First-principles data

Hf1 Se2 Te2 V1 (P-6m2, hexagonal), in the unit cell of HfMoSe2Te2 | BEEF-vdW (remark: without LO-TO splitting) | highest phonon wavenumber at q = 0 (without LO–TO splitting): 296 1/cm
Ni1 V2 (Fmmm, orthorhombic), +2% equibiaxial strain in (010) | r²SCAN-L | average volume per atom: 12.5 Å³/atom
BaSnF6 (barium hexafluorostannate) (Fm-3m, cubic), +1.6% equibiaxial strain in (001) | DFT-PBEsol | static relative permittivity: 5.1
S1 Se7 Ti3 W1 (P3m1, trigonal) | HSE06+D3(BJ) (remark: doubtful: it includes the strain energy of another functional's geometry) | formation enthalpy: -1.03 eV per atom
CuGaC4N4 (P-43m) | DD-RSH-CAM | computed energy gap: 7.38 eV
CdHg3SeTe3 (Amm2) | DFT-PBEsol | bulk elastic modulus: 44 GPa
Ca1 K1 O4 Rb1 Sn1 (P2/m, monoclinic), +3% biaxial strain in (001), no Poisson relaxation | DFT-PBEsol (remark: without LO-TO splitting) | highest phonon wavenumber at q = 0 (without LO–TO splitting): 487 1/cm
As3 Ga3 In1 N1 (Pm, monoclinic), +3% equibiaxial strain in (010) | DFT-r2SCAN | lowest zone-centre optic mode frequency (negative when imaginary): 61.86 1/cm
Ca1 Mg1 Mo1 O6 Sr1 (F-43m, cubic) | DFT-HSE06 (remark: without LO-TO splitting) | highest phonon wavenumber at q = 0 (without LO–TO splitting): 886 1/cm
cubic perovskite lanthanum iron oxide | DFT-r2SCAN | net magnetic moment μ: 0.83 μB per atom; vs experiment: LaFeO3 (orthorhombic perovskite, Pnma): saturation moment per atom 0.0088 μB (single crystal, in a saturating field, weak ferromagnetic moment of canted antiferromagnet)
Ge1 P1 Ru2 Y1 (I4mm, tetragonal) | DFT-PBEsol (remark: doubtful: it relaxed to a cell whose proportions differ from the given one's by over 8%) | electronic density of states near the Fermi level (within about 0.4 eV): 0.392 states/eV per atom
Cd1 La2 Zn3 (P-6m2, hexagonal) | DFT-PBEsol | bulk elastic modulus: 55 GPa
Cu2 Ge3 O8 (C2/m, monoclinic) | DFT-r2SCAN (remark: not the ground state) | formation enthalpy: -1.41 eV per atom
Cu1 Nb1 Se2 (P6_3mc, hexagonal) | DFT-HSE06 | formation enthalpy: -0.77 eV per atom
Ca2 Cd1 O6 W1 (R3, rhombohedral) | B1WC | computed smallest direct gap: 4.702 eV
As1 Ga2 In1 N2 (Imm2, orthorhombic) | DFT-PBEsol | formation enthalpy: -0.11 eV per atom